1. Si(100)-(2×1) passivated with one Cl per dimer atom (two per dimer), etch step (*Si)2(*SiCl)SiCl → the surface without it + SiCl2(g) (SiCl2 leaving, with its neighbour's Cl), surface area of 1.18 nm² per cell: transition-state theory on HSE06-D3(BJ)//r2SCAN+rVV10 (remark: r2SCAN+rVV10 missed its lab check on barriers; for the first to leave a perfect terrace; the products lie above the transition state) log10 of the rate constant of crossing the barrier in s⁻¹ (25 °C) -70.5, log10 of the rate constant of crossing the barrier in s⁻¹ (250 °C) -33.8, log10 of the rate constant of crossing the barrier in s⁻¹ (600 °C) -14.3